## In2O3 in the amorphous state, O atom (bonded to 4 In; 3.09 Å from the defect) at an O vacancy (charge 0; the missing O was bonded to 3 In; nearest metals In at 1.7 Å, In at 2.0 Å, In at 2.6 Å, In at 3.8 Å and In at 3.8 Å)
DFT-r2SCAN results
remark: such values missed their lab check; a learned potential made the glass; it may ionize in a larger cell
NQCC C_Q for ¹⁷O: 2.44 MHz
electric-field-gradient (EFG) asymmetry η: 0.45